DFT results

1. orthorhombic TiO₂ [Pmmn], without spin polarization: DFT-r2SCAN density 3.84 g/cm³; vs measured: TiO2 (rutile, P42/mnm): density 4.23 g/cm³ (natural mineral)
2. rhombohedral Tl₅Tm₂Bi₃Te₁₀ [R3̄m]: r2SCAN+rVV10 density 7.92 g/cm³, energy above competing phases 6 meV/atom